* AgCdSbO4 (I-4), on the lattice of AgZnSbO4: DFT-r2SCAN (remark: without LO-TO splitting) ω_max(Γ) 748 cm⁻¹
* CdCuSi (F-43m): DFT-PBEsol (remark: without LO-TO splitting) ω_max(Γ) 267 cm⁻¹